DFT results

Task: estimate the GGA-PBEsol result for Pd at the Σ11 (332)[1-10] symmetric tilt grain boundary in bcc Mo (one solute atom per 0.93 nm²) (remark: the same calculation in r2SCAN missed its lab check).
Answer: impurity segregation energy from substitutional solution in bulk molybdenum, energetically most favourable site (negative if bound) -1.37 eV